crystal  case  functional  remark  shortest bond length between an O atom of the adsorbate and an Rh atom of the surface [Å]  maximum adsorption-induced O–O bond length change [Å]
O₃ on clean Rh(111)  coverage 1.01 per nm², intact  r²SCAN+rVV10  at best metastable, as a reacted form is lower in r2SCAN+rVV10  1.97  0.191